GGA-PBEsol predicts that a neutral Cr monovacancy in a sheet of Cr<sub>2</sub>PdTe<sub>6</sub> (36-atom cell, from the pure elements) has an E<sub>form</sub> of 1.5 eV.

r2SCAN+SOC predicts that the orthorhombic NbWMo<sub>2</sub> (100) surface (Immm, no. 71) (6.3 Å film) has a surface energy γ of 3.6 J/m2.

r2SCAN+SOC gives substitutional Zr on the Hf site in tetragonal CaHf<sub>2</sub>Ir<sub>2</sub> (I4/mmm, no. 139) (1 in 10) a DOS within ~0.4 eV of E<sub>F</sub> of 0.565 states/eV per atom.

MACE-MPA-0 (machine-learned potential) gives the rhombohedral CdSnO<sub>3</sub> (11-20) surface (R3c, no. 161) (5.5 Å film) a surface energy γ of 0.9 J/m2.

r2SCAN+SOC predicts that a neutral Rh-on-Nb antisite (next to 2 Nb, 2 Rh and 4 Ta) in tetragonal Ta<sub>2</sub>Nb<sub>5</sub>Rh (I4/mmm, no. 139) (32-atom cell, from the pure elements) (remark: doubtful: it includes the strain energy of another functional's geometry) has an E<sub>form</sub> of -0.5 eV.

HISS gives the (10-10) surface of TeO3 (R-3c) (4.3 Å film) (remark: doubtful: the cells may differ in a second way, such as a distortion that only some of them made, so their differences needn't come from the stated change) a conduction band minimum below the vacuum level of 6.9 eV.

r2SCAN+SOC gives orthorhombic La<sub>2</sub>Pd<sub>2</sub>ZnSn (Pmc2<sub>1</sub>, no. 26) (remark: doubtful: it includes the strain energy of another functional's geometry) a heat of formation of -0.8 eV atom⁻¹.

r2SCAN+D3(BJ)-ATM predicts that Cd substituting for Au in BaMg2Au (R3m) (1 in 8) (remark: doubtful) has an energy of substitution of 1.2 eV.

PET-OMAD-S+D3(BJ) (machine-learned potential) gives a Si substitutional in gray As (R-3m, no. 166) (1 in 54) (remark: doubtful: it relaxed to a cell whose proportions differ from the given one's by over 8%) an energy of substitution of 0.0 eV.

r²SCAN predicts that a neutral Ge monovacancy (site 2 of 8) in monoclinic TaW<sub>2</sub>MoGe<sub>8</sub> (Pm, no. 6) (24-atom cell) has a DOS within ~0.4 eV of E<sub>F</sub> of 0.359 states/eV per atom.

SevenNet-l3i5 (machine-learned potential) predicts that hexagonal MgCdCu<sub>3</sub>Ga (P6<sub>3</sub>mc, no. 186) has a volume of 15 Å3/atom.

PBEsol+DMFT predicts that cubic TiMn<sub>2</sub>Sb (Fm-3m, no. 225) has a largest local d moment surviving at long times in the paramagnet of 0.496 μ_B, a max. instantaneous d moment of 1.959 μ_B and a mass enhancement factor of 1.579.

LDA predicts that a film, in (110) orientation, of YbIr (about 12 Å thick, with Ag for the outermost Ir) has a work function of 3.6 eV.

r2SCAN+rVV10 predicts that substitutional Co on the Ga site (site 1 of 2) in hexagonal Ga<sub>2</sub>S<sub>3</sub> (1 in 12) has a total spin moment m<sub>s</sub> of the cell of 4 μ_B and a largest local spin magnetic moment μ<sub>spin</sub> of 2.476 μ_B.

HSE gives monoclinic ordered CdSiP<sub>0.5</sub>As<sub>1.5</sub> (C2, no. 5) a harmonic mean of the directional hole effective masses of 0.209 m_0.

GGA-PBEsol gives Sr substituting for K in K2CuNiF6 (I4/mmm) (1 in 6) an energy of substitution of -2.9 eV.